Relaxed structures from a DFT study of As on B's site in BAs (F-43m)

They can include metastable forms and reference structures, such as a clean host or a free molecule. Learned potentials proposed many of the starting structures, and made any amorphous part.

A periodic cell (As109B107, charge +1, net moment 1 μB), relaxed in HSE06:
216
Lattice="0 14.3535 0 -14.3535 0 0 0 0 14.3535" pbc="T T T"
B -9.57 0 0
B -4.784 0 0
B 0.001 0 0
B -11.961 2.391 0
B -7.179 2.389 0.001
B -2.39 2.389 -0.001
B -14.35 4.782 -0.001
B -9.572 4.782 0.001
B -4.784 4.782 0
B -11.961 7.177 0
B -7.179 7.177 0
B -2.39 7.177 0
B -14.35 9.572 0
B -9.572 9.572 -0.001
B -4.784 9.571 0
B -11.961 11.962 0
B -7.179 11.964 -0.001
B -2.39 11.964 0
As -13.156 1.195 1.195
As -8.375 1.196 1.196
As -3.587 1.188 1.188
As -10.765 3.586 1.196
As -5.982 3.584 1.192
As -1.192 3.584 1.191
As -13.149 5.979 1.188
As -8.377 5.979 1.192
As -3.587 5.979 1.192
As -10.773 8.375 1.188
As -5.982 8.375 1.192
As -1.192 8.374 1.192
As -13.157 10.767 1.196
As -8.377 10.77 1.191
As -3.587 10.769 1.192
As -10.766 13.158 1.195
As -5.982 13.165 1.188
As -1.194 13.158 1.196
B -11.961 0 2.391
B -7.179 0.001 2.389
B -2.39 -0.001 2.389
B -14.352 2.391 2.391
B -9.57 2.391 2.391
B -4.788 2.373 2.373
B -11.961 4.782 2.389
B -7.181 4.781 2.387
B -2.389 4.781 2.382
B -14.334 7.18 2.373
B -9.588 7.173 2.373
B -4.784 7.177 2.385
B -11.962 9.572 2.389
B -7.18 9.573 2.382
B -2.388 9.573 2.387
B -9.57 11.963 2.391
B -4.781 11.98 2.373
B 0.001 11.963 2.391
As -10.765 1.196 3.586
As -5.982 1.192 3.584
As -1.192 1.191 3.584
As -13.153 3.584 3.584
As -8.374 3.587 3.587
As -3.584 3.555 3.555
As -10.769 5.979 3.584
As -5.982 5.979 3.576
As -1.163 5.976 3.555
As -13.153 8.374 3.584
As -8.406 8.377 3.555
As -3.587 8.375 3.576
As -10.77 10.77 3.584
As -5.985 10.798 3.555
As -1.194 10.767 3.587
As -13.157 13.158 3.586
As -8.377 13.162 3.584
As -3.587 13.162 3.584
B -4.794 4.737 4.737
B -7.224 7.167 4.737
B -2.345 7.186 4.737
B -4.775 9.616 4.737
B -14.35 -0.001 4.782
B -9.572 0.001 4.782
B -4.784 0 4.782
B -11.961 2.389 4.782
B -7.181 2.387 4.781
B -2.389 2.382 4.781
B -14.344 4.781 4.781
B -9.574 4.781 4.781
B -11.961 7.177 4.782
B -14.348 9.573 4.78
B -9.579 9.573 4.781
B -11.962 11.964 4.782
B -7.18 11.971 4.781
B -2.388 11.967 4.78
As -3.403 5.795 5.795
As -6.166 8.559 5.795
As -13.149 1.188 5.979
As -8.377 1.192 5.979
As -3.587 1.192 5.979
As -10.769 3.584 5.979
As -5.982 3.576 5.979
As -1.163 3.555 5.976
As -13.153 5.979 5.979
As -8.385 5.979 5.979
As -10.769 8.375 5.979
As -1.184 8.375 5.979
As -13.153 10.769 5.979
As -8.406 10.798 5.976
As -3.587 10.778 5.979
As -10.773 13.165 5.979
As -5.982 13.162 5.979
As -1.192 13.162 5.979
B -11.961 0 7.177
B -7.179 0 7.177
B -2.39 0 7.177
B -14.334 2.373 7.18
B -9.588 2.373 7.173
B -4.784 2.385 7.177
B -7.224 4.737 7.167
B -2.345 4.737 7.186
B -11.961 4.782 7.177
B -14.346 7.177 7.177
B -9.576 7.177 7.177
As -4.785 7.177 7.177
B -11.961 9.571 7.177
B -7.224 9.617 7.186
B -2.345 9.616 7.167
B -14.334 11.98 7.173
B -9.588 11.98 7.18
B -4.784 11.969 7.177
As -10.773 1.188 8.374
As -5.982 1.192 8.375
As -1.192 1.192 8.374
As -13.153 3.584 8.374
As -8.406 3.555 8.377
As -3.587 3.576 8.374
As -10.769 5.979 8.375
As -1.184 5.979 8.374
As -13.153 8.375 8.375
As -8.385 8.375 8.374
As -10.769 10.769 8.374
As -5.982 10.778 8.374
As -1.163 10.798 8.377
As -13.149 13.165 8.374
As -8.377 13.162 8.374
As -3.587 13.162 8.375
As -6.166 5.795 8.558
As -3.403 8.559 8.558
B -14.35 0.001 9.571
B -9.572 -0.001 9.571
B -4.784 0 9.571
B -11.962 2.389 9.571
B -7.18 2.382 9.573
B -2.388 2.387 9.573
B -4.775 4.737 9.616
B -14.348 4.781 9.573
B -9.579 4.781 9.573
B -11.961 7.177 9.571
B -7.224 7.186 9.616
B -2.345 7.167 9.616
B -14.344 9.573 9.573
B -9.574 9.573 9.573
B -4.794 9.616 9.616
B -11.961 11.964 9.571
B -7.181 11.967 9.573
B -2.389 11.971 9.573
As -13.157 1.196 10.767
As -8.377 1.191 10.769
As -3.587 1.192 10.769
As -10.77 3.584 10.769
As -5.985 3.555 10.798
As -1.194 3.587 10.767
As -13.153 5.979 10.769
As -8.406 5.976 10.798
As -3.587 5.979 10.778
As -10.769 8.374 10.769
As -5.982 8.375 10.778
As -1.163 8.377 10.798
As -13.153 10.77 10.769
As -8.374 10.767 10.767
As -3.584 10.798 10.798
As -10.765 13.158 10.767
As -5.982 13.162 10.769
As -1.192 13.162 10.769
B -11.961 0 11.962
B -7.179 -0.001 11.964
B -2.39 0.001 11.964
B -9.571 2.391 11.963
B -4.781 2.373 11.98
B 0.001 2.391 11.962
B -11.962 4.782 11.964
B -7.18 4.781 11.971
B -2.388 4.781 11.966
B -14.334 7.173 11.98
B -9.588 7.18 11.98
B -4.784 7.177 11.969
B -11.961 9.572 11.964
B -7.181 9.573 11.966
B -2.389 9.573 11.971
B -14.352 11.963 11.963
B -9.57 11.963 11.962
B -4.788 11.98 11.98
As -10.766 1.195 13.158
As -5.982 1.188 13.165
As -1.194 1.196 13.158
As -13.157 3.586 13.158
As -8.377 3.584 13.162
As -3.587 3.584 13.162
As -10.773 5.979 13.165
As -5.982 5.979 13.162
As -1.192 5.979 13.162
As -13.149 8.374 13.165
As -8.377 8.374 13.162
As -3.587 8.375 13.162
As -10.765 10.767 13.158
As -5.982 10.769 13.162
As -1.192 10.77 13.162
As -13.156 13.158 13.158
As -8.375 13.158 13.158
As -3.587 13.165 13.165

A periodic cell (As109B107, charge +2), relaxed in HSE06:
216
Lattice="0 14.3535 0 -14.3535 0 0 0 0 14.3535" pbc="T T T"
B -9.557 0 0
B -4.796 0 0
As 0 0 0
B -7.177 2.396 0
B -2.437 2.437 0.017
B -4.8 4.8 0.006
B 0 4.796 0
B -11.958 7.177 0
B -7.177 7.177 0
B -2.396 7.177 0
B -9.553 9.553 0.006
B 0 9.557 0
B -11.917 11.917 0.017
B -7.177 11.958 0
As -8.367 1.199 1.199
As -3.608 1.197 1.197
As -10.734 3.62 1.205
As -5.985 3.592 1.198
As -1.197 3.608 1.197
As -13.155 5.987 1.199
As -8.367 5.987 1.199
As -3.593 5.985 1.198
As -10.761 8.368 1.198
As -5.987 8.366 1.199
As -1.199 8.367 1.199
As -13.157 10.746 1.197
As -3.62 10.734 1.205
As -8.369 10.761 1.198
As -10.746 13.156 1.197
As -5.987 13.155 1.199
As -12.995 1.358 1.358
As -1.359 12.995 1.359
B -7.177 0 2.396
B -2.437 0.016 2.437
B -9.558 2.396 2.396
B -4.791 2.398 2.398
B -0.017 2.437 2.437
B -11.957 4.796 2.396
B -7.176 4.788 2.395
B -2.398 4.791 2.398
B -9.566 7.177 2.395
B -4.788 7.176 2.395
B 0 7.177 2.396
B -11.955 9.563 2.398
B -7.178 9.566 2.395
B -2.396 9.558 2.396
B -14.337 11.917 2.437
B -9.563 11.955 2.398
B -4.796 11.957 2.396
B -11.917 14.337 2.437
As -10.734 1.205 3.62
As -5.985 1.198 3.593
As -1.197 1.197 3.608
As -13.149 3.62 3.62
As -8.367 3.594 3.594
As -3.592 3.591 3.591
As -10.76 5.986 3.594
As -5.982 5.981 3.591
As -1.198 5.985 3.593
As -13.156 8.368 3.593
As -8.372 8.372 3.591
As -3.594 8.367 3.594
As -1.205 10.734 3.62
As -10.762 10.762 3.591
As -5.986 10.76 3.594
As -3.62 13.149 3.62
As -13.157 13.156 3.608
As -8.369 13.156 3.593
B -4.8 0.006 4.8
B 0 0 4.796
B -11.957 2.396 4.796
B -7.176 2.395 4.788
B -2.398 2.398 4.791
B -9.567 4.787 4.787
B -4.787 4.786 4.787
B -0.006 4.8 4.8
B -11.959 7.177 4.788
B -7.177 7.177 4.786
B -2.395 7.176 4.788
B -14.348 9.553 4.8
B -9.567 9.567 4.787
B -4.787 9.567 4.787
B -11.955 11.955 4.791
B -7.178 11.958 4.788
B -2.396 11.957 4.796
B -9.553 14.348 4.8
As -13.155 1.199 5.987
As -8.367 1.198 5.987
As -3.593 1.198 5.985
As -10.76 3.594 5.986
As -5.982 3.591 5.982
As -1.198 3.592 5.985
As -13.155 5.987 5.987
As -8.372 5.982 5.982
As -3.591 5.981 5.982
As -10.762 8.372 5.982
As -5.982 8.371 5.982
As -1.199 8.366 5.987
As -13.156 10.761 5.985
As -8.372 10.762 5.982
As -3.594 10.76 5.986
As -10.761 13.156 5.985
As -5.987 13.155 5.987
As -1.199 13.155 5.987
B -11.958 0 7.177
B -7.177 0 7.177
B -2.396 0 7.177
B -9.566 2.395 7.177
B -4.788 2.395 7.176
B 0 2.396 7.177
B -11.959 4.788 7.177
B -7.177 4.786 7.177
B -2.395 4.788 7.176
B -9.568 7.177 7.177
B -4.786 7.177 7.177
B 0 7.177 7.177
B -11.959 9.566 7.176
B -7.177 9.567 7.177
B -2.395 9.566 7.178
B -9.566 11.958 7.176
B -4.788 11.958 7.178
B 0 11.958 7.177
As -10.761 1.198 8.368
As -5.987 1.198 8.367
As -1.199 1.199 8.367
As -13.156 3.592 8.368
As -8.372 3.591 8.372
As -3.594 3.594 8.367
As -10.762 5.981 8.372
As -5.982 5.982 8.372
As -1.199 5.987 8.367
As -13.155 8.366 8.367
As -8.372 8.371 8.372
As -3.591 8.372 8.372
As -10.76 10.76 8.367
As -5.982 10.762 8.372
As -1.198 10.761 8.368
As -13.155 13.155 8.367
As -8.367 13.155 8.367
As -3.593 13.156 8.368
B -9.553 0.006 9.553
B 0 0 9.557
B -11.955 2.398 9.563
B -7.178 2.395 9.566
B -2.396 2.396 9.558
B -14.348 4.8 9.553
B -9.567 4.786 9.567
B -4.787 4.787 9.567
B -11.959 7.176 9.566
B -7.177 7.177 9.568
B -2.395 7.177 9.566
B -9.567 9.567 9.567
B -4.787 9.567 9.567
B -0.006 9.553 9.553
B -11.957 11.957 9.558
B -7.176 11.958 9.566
B -2.398 11.955 9.563
B -4.8 14.348 9.553
As -13.157 1.197 10.746
As -3.62 1.205 10.734
As -1.205 3.62 10.734
As -13.149 10.734 10.734
As -10.734 13.149 10.734
As -1.197 13.156 10.746
As -8.369 1.198 10.761
As -10.762 3.591 10.762
As -5.986 3.594 10.76
As -13.156 5.985 10.761
As -8.372 5.981 10.762
As -3.594 5.986 10.76
As -10.76 8.367 10.76
As -5.982 8.372 10.762
As -1.198 8.368 10.761
As -8.367 10.76 10.76
As -3.592 10.762 10.762
As -5.985 13.156 10.761
B -11.917 0.016 11.917
B -14.337 2.437 11.917
B -0.017 11.917 11.917
B -2.437 14.337 11.917
B -7.177 0 11.958
B -9.563 2.398 11.955
B -4.796 2.396 11.957
B -11.955 4.791 11.955
B -7.178 4.788 11.959
B -2.396 4.796 11.957
B -9.566 7.176 11.959
B -4.788 7.177 11.959
B 0 7.177 11.958
B -11.957 9.558 11.957
B -7.176 9.566 11.959
B -2.398 9.563 11.955
B -9.558 11.957 11.957
B -4.791 11.955 11.955
As -1.358 1.358 12.995
As -12.995 12.995 12.995
As -3.62 3.62 13.149
As -10.734 10.734 13.149
As -10.746 1.197 13.157
As -5.987 1.199 13.155
As -13.157 3.608 13.157
As -8.369 3.592 13.156
As -10.761 5.985 13.156
As -5.987 5.987 13.155
As -1.199 5.987 13.155
As -13.155 8.367 13.155
As -8.367 8.367 13.155
As -3.593 8.368 13.156
As -1.197 10.746 13.157
As -5.985 10.761 13.156
As -8.367 13.155 13.155
As -3.608 13.156 13.157
B -11.917 2.437 14.337
B -9.553 4.8 14.348
B -4.8 9.553 14.348
B -2.437 11.917 14.337

A periodic cell (As109B107, charge +2), relaxed in HSE06:
216
Lattice="0 14.3535 0 -14.3535 0 0 0 0 14.3535" pbc="T T T"
B -14.352 0 0
B -9.571 0 0
B -4.785 0 0
B -11.961 2.391 0
B -7.18 2.389 0
B -2.39 2.389 -0.001
B -14.35 4.782 -0.001
B -9.572 4.782 0
B -4.785 4.781 0
B -11.961 7.177 0
B -7.18 7.177 0
B -2.389 7.177 0
B -14.35 9.572 0
B -9.572 9.572 -0.001
B -4.785 9.573 0
B -11.961 11.963 0
B -7.18 11.965 -0.001
B -2.39 11.965 0
As -13.156 1.195 1.194
As -8.376 1.195 1.195
As -3.586 1.19 1.189
As -10.766 3.586 1.195
As -5.983 3.584 1.191
As -1.191 3.583 1.19
As -13.151 5.978 1.189
As -8.377 5.979 1.191
As -3.586 5.978 1.19
As -10.772 8.375 1.189
As -5.983 8.376 1.19
As -1.192 8.375 1.191
As -13.157 10.768 1.195
As -8.378 10.771 1.19
As -3.587 10.769 1.191
As -10.767 13.159 1.194
As -5.983 13.164 1.189
As -1.193 13.158 1.195
B -11.961 0 2.39
B -7.18 0.001 2.389
B -2.39 0 2.389
B -14.351 2.39 2.39
B -9.571 2.39 2.39
B -4.79 2.377 2.376
B -11.961 4.782 2.389
B -7.183 4.779 2.386
B -2.388 4.781 2.38
B -14.338 7.183 2.376
B -9.585 7.171 2.376
B -4.785 7.177 2.38
B -11.962 9.572 2.389
B -7.181 9.573 2.38
B -2.386 9.575 2.386
B -14.352 11.963 2.39
B -9.571 11.964 2.39
B -4.779 11.977 2.376
As -10.766 1.196 3.585
As -5.983 1.192 3.584
As -1.191 1.191 3.582
As -13.152 3.583 3.582
As -8.376 3.586 3.585
As -3.58 3.557 3.556
As -10.77 5.979 3.584
As -5.982 5.98 3.568
As -1.165 5.972 3.556
As -13.153 8.375 3.584
As -8.404 8.382 3.556
As -3.588 8.374 3.568
As -10.771 10.771 3.582
As -5.989 10.797 3.556
As -1.193 10.768 3.585
As -13.157 13.158 3.585
As -8.378 13.163 3.582
As -3.587 13.162 3.584
B -4.801 4.74 4.74
B -7.221 7.16 4.74
B -2.348 7.193 4.74
B -4.768 9.614 4.74
B -14.35 0 4.781
B -9.572 0.001 4.781
B -4.785 0 4.781
B -11.961 2.389 4.781
B -7.183 2.386 4.778
B -2.388 2.381 4.78
B -14.342 4.781 4.78
B -9.575 4.779 4.778
B -11.961 7.177 4.781
B -14.347 9.575 4.778
B -9.58 9.573 4.78
B -11.962 11.965 4.781
B -7.181 11.973 4.78
B -2.386 11.968 4.778
As -3.426 5.819 5.818
As -6.143 8.535 5.818
As -13.151 1.19 5.978
As -8.377 1.192 5.978
As -3.586 1.19 5.978
As -10.77 3.584 5.978
As -5.982 3.569 5.979
As -1.165 3.557 5.972
As -13.151 5.978 5.978
As -8.392 5.98 5.979
As -10.771 8.376 5.978
As -1.177 8.374 5.979
As -13.153 10.769 5.978
As -8.404 10.797 5.972
As -3.588 10.785 5.979
As -10.772 13.164 5.978
As -5.983 13.164 5.978
As -1.192 13.162 5.978
B -11.961 0 7.176
B -7.18 0 7.176
B -2.389 0 7.176
B -14.338 2.377 7.182
B -9.585 2.377 7.171
B -4.785 2.381 7.176
B -7.221 4.74 7.16
B -2.348 4.74 7.193
B -11.961 4.781 7.176
B -14.342 7.177 7.176
B -9.581 7.177 7.176
As -4.785 7.177 7.177
B -11.961 9.573 7.176
B -7.221 9.614 7.193
B -2.348 9.614 7.16
B -14.338 11.977 7.171
B -9.585 11.977 7.182
B -4.785 11.973 7.176
As -10.772 1.19 8.375
As -5.983 1.19 8.375
As -1.192 1.192 8.374
As -13.153 3.584 8.374
As -8.404 3.557 8.381
As -3.588 3.569 8.373
As -10.771 5.978 8.375
As -1.177 5.98 8.373
As -13.151 8.376 8.375
As -8.392 8.374 8.373
As -10.77 10.769 8.374
As -5.982 10.785 8.373
As -1.165 10.797 8.381
As -13.151 13.164 8.375
As -8.377 13.162 8.374
As -3.586 13.164 8.375
As -6.143 5.818 8.535
As -3.426 8.535 8.535
B -14.35 0.001 9.571
B -9.572 0 9.571
B -4.785 0 9.572
B -11.962 2.389 9.571
B -7.181 2.381 9.573
B -2.386 2.386 9.575
B -4.768 4.74 9.613
B -14.347 4.779 9.575
B -9.58 4.781 9.573
B -11.961 7.177 9.572
B -7.221 7.193 9.613
B -2.348 7.16 9.613
B -14.342 9.573 9.573
B -9.575 9.575 9.575
B -4.801 9.614 9.613
B -11.961 11.965 9.571
B -7.183 11.968 9.575
B -2.388 11.973 9.573
As -13.157 1.196 10.768
As -8.378 1.191 10.77
As -3.587 1.192 10.769
As -10.771 3.583 10.77
As -5.989 3.557 10.796
As -1.193 3.586 10.768
As -13.153 5.979 10.769
As -8.404 5.972 10.796
As -3.588 5.98 10.784
As -10.77 8.375 10.769
As -5.982 8.374 10.784
As -1.165 8.382 10.796
As -13.152 10.771 10.77
As -8.376 10.768 10.768
As -3.58 10.797 10.796
As -10.766 13.158 10.768
As -5.983 13.162 10.769
As -1.191 13.163 10.77
B -11.961 0 11.962
B -7.18 0 11.964
B -2.39 0.001 11.964
B -14.352 2.39 11.963
B -9.571 2.39 11.963
B -4.779 2.377 11.977
B -11.962 4.782 11.964
B -7.181 4.781 11.972
B -2.386 4.779 11.967
B -14.338 7.171 11.977
B -9.585 7.183 11.977
B -4.785 7.177 11.973
B -11.961 9.572 11.964
B -7.183 9.575 11.967
B -2.388 9.573 11.972
B -14.351 11.964 11.963
B -9.571 11.963 11.963
B -4.79 11.977 11.977
As -10.767 1.195 13.158
As -5.983 1.19 13.163
As -1.193 1.196 13.158
As -13.157 3.586 13.158
As -8.378 3.583 13.163
As -3.587 3.584 13.161
As -10.772 5.978 13.163
As -5.983 5.978 13.163
As -1.192 5.979 13.161
As -13.151 8.375 13.163
As -8.377 8.375 13.161
As -3.586 8.376 13.163
As -10.766 10.768 13.158
As -5.983 10.769 13.161
As -1.191 10.771 13.163
As -13.156 13.159 13.158
As -8.376 13.158 13.158
As -3.586 13.164 13.163

A periodic cell (As109B107), relaxed in HSE06:
216
Lattice="0 14.3535 0 -14.3535 0 0 0 0 14.3535" pbc="T T T"
B -9.57 0 0
B -4.785 0 0
B 0 0 0
B -11.961 2.392 0
B -7.179 2.39 0
B -2.39 2.39 -0.001
B -14.351 4.783 -0.001
B -9.572 4.783 0
B -4.785 4.783 0
B -11.961 7.177 0
B -7.178 7.177 0
B -2.391 7.177 0
B -14.351 9.571 0
B -9.572 9.571 -0.001
B -4.785 9.571 0
B -11.961 11.962 0
B -7.179 11.964 -0.001
B -2.39 11.964 0
As -13.157 1.196 1.195
As -8.375 1.196 1.196
As -3.588 1.187 1.187
As -10.765 3.587 1.196
As -5.982 3.584 1.192
As -1.193 3.585 1.192
As -13.149 5.98 1.187
As -8.377 5.98 1.192
As -3.588 5.98 1.193
As -10.774 8.374 1.187
As -5.982 8.374 1.193
As -1.192 8.374 1.192
As -13.158 10.767 1.196
As -8.376 10.769 1.192
As -3.587 10.769 1.192
As -10.766 13.158 1.195
As -5.981 13.166 1.187
As -1.194 13.157 1.196
B -11.961 0 2.391
B -7.179 0.001 2.389
B -2.39 0 2.389
B -9.57 2.392 2.391
B -4.787 2.371 2.37
B 0.001 2.392 2.391
B -11.961 4.783 2.389
B -7.179 4.783 2.387
B -2.389 4.782 2.384
B -14.332 7.179 2.37
B -9.591 7.175 2.37
B -4.785 7.177 2.389
B -11.962 9.571 2.389
B -7.18 9.572 2.384
B -2.39 9.571 2.387
B -9.57 11.962 2.391
B -4.783 11.983 2.37
B 0.001 11.962 2.391
As -10.765 1.196 3.586
As -5.982 1.192 3.584
As -1.193 1.192 3.585
As -13.153 3.585 3.585
As -8.373 3.588 3.588
As -3.587 3.556 3.555
As -10.769 5.98 3.584
As -5.984 5.978 3.582
As -1.163 5.98 3.555
As -13.153 8.374 3.584
As -8.406 8.374 3.555
As -3.586 8.376 3.582
As -10.769 10.769 3.585
As -5.982 10.798 3.555
As -1.196 10.766 3.588
As -13.158 13.157 3.586
As -8.376 13.162 3.585
As -3.587 13.162 3.584
B -4.789 4.736 4.735
B -7.226 7.172 4.735
B -2.344 7.181 4.735
B -4.78 9.618 4.735
B -14.351 0 4.782
B -9.572 0.001 4.782
B -4.785 0 4.783
B -11.961 2.39 4.782
B -7.179 2.388 4.782
B -2.389 2.384 4.781
B -14.345 4.782 4.781
B -9.574 4.783 4.782
B -11.961 7.177 4.783
B -14.349 9.571 4.782
B -9.577 9.572 4.781
B -11.962 11.964 4.782
B -7.18 11.97 4.781
B -2.39 11.966 4.782
As -3.383 5.776 5.775
As -6.186 8.579 5.774
As -13.149 1.187 5.979
As -8.377 1.192 5.979
As -3.588 1.194 5.979
As -10.769 3.584 5.979
As -5.984 3.583 5.977
As -1.164 3.556 5.979
As -13.155 5.98 5.979
As -8.379 5.978 5.977
As -10.768 8.374 5.979
As -1.19 8.376 5.977
As -13.153 10.769 5.979
As -8.406 10.798 5.979
As -3.585 10.771 5.977
As -10.774 13.166 5.979
As -5.982 13.16 5.979
As -1.192 13.162 5.979
B -11.961 0 7.176
B -7.178 0 7.176
B -2.391 0 7.176
B -14.332 2.371 7.178
B -9.591 2.37 7.174
B -4.785 2.389 7.176
B -7.226 4.735 7.172
B -2.344 4.736 7.181
B -11.961 4.783 7.176
B -14.35 7.177 7.176
B -9.572 7.177 7.176
As -4.785 7.177 7.178
B -11.961 9.571 7.176
B -7.225 9.618 7.181
B -2.343 9.619 7.172
B -14.331 11.984 7.174
B -9.591 11.983 7.178
B -4.784 11.965 7.176
As -10.774 1.187 8.373
As -5.982 1.194 8.373
As -1.192 1.192 8.373
As -13.153 3.584 8.373
As -8.406 3.555 8.373
As -3.586 3.583 8.375
As -10.768 5.98 8.373
As -1.19 5.978 8.375
As -13.155 8.374 8.373
As -8.379 8.376 8.375
As -10.769 10.769 8.373
As -5.983 10.771 8.375
As -1.163 10.799 8.373
As -13.148 13.167 8.373
As -8.377 13.162 8.373
As -3.587 13.16 8.373
As -6.188 5.773 8.58
As -3.381 8.581 8.58
B -14.351 0.001 9.571
B -9.572 0 9.571
B -4.785 0 9.57
B -11.962 2.39 9.571
B -7.18 2.384 9.572
B -2.39 2.388 9.571
B -4.78 4.736 9.618
B -14.349 4.783 9.571
B -9.577 4.782 9.572
B -11.961 7.177 9.57
B -7.226 7.181 9.618
B -2.343 7.173 9.618
B -14.345 9.572 9.572
B -9.573 9.571 9.571
B -4.789 9.618 9.618
B -11.961 11.964 9.571
B -7.179 11.966 9.571
B -2.389 11.97 9.572
As -13.158 1.196 10.766
As -8.376 1.192 10.768
As -3.588 1.192 10.769
As -10.769 3.585 10.768
As -5.982 3.555 10.798
As -1.196 3.588 10.765
As -13.153 5.98 10.769
As -8.406 5.98 10.798
As -3.586 5.978 10.77
As -10.769 8.374 10.769
As -5.983 8.376 10.77
As -1.163 8.374 10.798
As -13.153 10.769 10.768
As -8.373 10.766 10.765
As -3.587 10.798 10.798
As -10.765 13.157 10.766
As -5.982 13.162 10.769
As -1.193 13.162 10.768
B -11.961 0 11.961
B -7.179 0 11.964
B -2.39 0.001 11.964
B -9.57 2.392 11.962
B -4.783 2.37 11.983
B 0 2.392 11.961
B -11.962 4.783 11.964
B -7.18 4.782 11.969
B -2.39 4.783 11.965
B -14.332 7.175 11.983
B -9.591 7.179 11.983
B -4.785 7.177 11.964
B -11.961 9.571 11.964
B -7.179 9.571 11.965
B -2.389 9.572 11.969
B -9.57 11.962 11.961
B -4.786 11.983 11.983
B 0.001 11.962 11.962
As -10.766 1.196 13.157
As -5.981 1.187 13.166
As -1.195 1.197 13.157
As -13.158 3.587 13.157
As -8.376 3.585 13.161
As -3.588 3.584 13.161
As -10.774 5.98 13.166
As -5.982 5.98 13.16
As -1.192 5.98 13.161
As -13.148 8.374 13.166
As -8.377 8.374 13.161
As -3.587 8.374 13.16
As -10.765 10.767 13.157
As -5.982 10.769 13.161
As -1.193 10.769 13.161
As -13.157 13.158 13.157
As -8.375 13.157 13.157
As -3.588 13.167 13.166
